Calculated properties

monoclinic V₆SeS₁₁ (space group Pm) / r2SCAN+rVV10 (remark: the magnetic order is undecided) / largest atom-resolved magnetic moment: 0.93 μ_B / μ_0M: 0.00 T / energy gain of the FM state over the most stable alternative spin configuration: -1 meV per magnetic atom